{"formula": "a-InGaZnO₄ (low density, 5.24 g/cc)", "case": "H atom (neighbours Zn at 1.57 Å (which has 2 O), In at 2.08 Å (4 O); nearest O at 2.75 and 2.81 Å) at an O vacancy with one H 3.8 Å away (charge 0; as H on metal; the missing O was bonded to 1 In and 2 Zn; the metals nearest to the vacant site are Zn at 1.8 Å, In at 1.9 Å, Zn at 2.1 Å, Zn at 2.5 Å and Zn at 3.2 Å)", "xc": "HSE06 on r²SCAN geometries", "remark": "not checked against measurements; a learned potential made the glass; this form is never the stable one in HSE06", "A_iso(¹H) [MHz]": 3.9, "smallest-magnitude principal value of the ¹H hyperfine tensor [MHz]": 3.0, "¹H hyperfine coupling tensor principal component (intermediate in magnitude) [MHz]": 3.4, "largest-magnitude eigenvalue of the ¹H hyperfine matrix [MHz]": 5.2}